First-principles data

| Compound | Case | Theory | Remark | Average chain tilt angle with respect to the surface normal [degrees] |
|---|---|---|---|---|
| bare Ta(110) substrate | ordered monolayer of the carboxylic acid C13H26O2 (R-COOH → RCOO* + ½ H2, R = dodecyl), 5.21 molecules per nm², 2 per cell | rev-vdW-DF2 | this kind of calculation missed its lab check; such tilts were far too large; a carboxylate has bent over, and binds through its carbon too | 27 |